Calculated properties

Q: What does PBEsol give for CaHOBr [P63mc] (on the lattice of SrHOBr) (remark: without LO-TO splitting)?
A: The maximum zone-center phonon frequency (no LO-TO splitting) is 3580 cm-1.

Q: What does MACE-MPA-0 (machine-learned potential) give for Nb2GaC MAX phase [P63/mmc] (+1.5% biaxial strain in the (0001) plane) (remark: without LO-TO splitting)?
A: The maximum zone-center phonon frequency (no LO-TO splitting) is 491 cm-1.

Task: estimate the GFN1-xTB (tight binding) result for Al4NAs3 [Amm2] ((010) biaxial strain, ε = +1%) (remark: doubtful: it relaxed to a cell whose proportions differ from the given one's by over 8%; without LO-TO splitting).
Answer: maximum zone-center phonon frequency (no LO-TO splitting) 463 cm-1

Q: What does PBEsol give for Fe2Mn [Cmcm] (remark: without LO-TO splitting)?
A: The maximum zone-center phonon frequency (no LO-TO splitting) is 322 cm-1.

Q: What does PBEsol give for ordered Al0.6Ga0.4As [Imm2] (remark: without LO-TO splitting)?
A: The maximum zone-center phonon frequency (no LO-TO splitting) is 360 cm-1.

Q: What does r2SCAN give for PdMn3C [Pm-3m] (remark: not the ground state; without LO-TO splitting)?
A: The maximum zone-center phonon frequency (no LO-TO splitting) is 549 cm-1.

Q: What does HSE06 give for SnAuNi [I4/mmm] (remark: without LO-TO splitting)?
A: The maximum zone-center phonon frequency (no LO-TO splitting) is 198 cm-1.

Task: estimate the PBEsol result for lithium aluminum selenide (LiAlSe2) [I-42d] (remark: without LO-TO splitting).
Answer: maximum zone-center phonon frequency (no LO-TO splitting) 375 cm-1

Task: estimate the optB88-vdW result for Lu2AgAsSe2 [I-4m2] (in the unit cell of AgIn2AsSe2) (remark: without LO-TO splitting).
Answer: maximum zone-center phonon frequency (no LO-TO splitting) 212 cm-1

Q: What does LDA give for Cu2AgIr [P4/mmm] (remark: without LO-TO splitting)?
A: The maximum zone-center phonon frequency (no LO-TO splitting) is 257 cm-1.

Q: What does r2SCAN give for ordered BeS0.5Se0.5 [P-4m2] (at 1.5 gigapascals) (remark: without LO-TO splitting)?
A: The maximum zone-center phonon frequency (no LO-TO splitting) is 642 cm-1.

Task: estimate the HSE06 result for MoPd4 [R-3m] (remark: without LO-TO splitting).
Answer: maximum zone-center phonon frequency (no LO-TO splitting) 248 cm-1

Task: estimate the PBEsol+D3(BJ) result for HgCd3S2Te2 [R3m] (remark: without LO-TO splitting).
Answer: maximum zone-center phonon frequency (no LO-TO splitting) 300 cm-1

Task: estimate the PBEsol result for HfSeH2 [R3m] ((0001) biaxial strain, ε = -0.75%) (remark: without LO-TO splitting).
Answer: maximum zone-center phonon frequency (no LO-TO splitting) 1429 cm-1

Task: estimate the PBEsol result for ordered ScGa0.5Al0.5 [Fm-3m] (remark: without LO-TO splitting).
Answer: maximum zone-center phonon frequency (no LO-TO splitting) 285 cm-1

Task: estimate the r2SCAN result for ordered Sc0.5In0.5N [Pmmn] (under uniaxial strain of -3% in the [001] direction) (remark: without LO-TO splitting).
Answer: maximum zone-center phonon frequency (no LO-TO splitting) 611 cm-1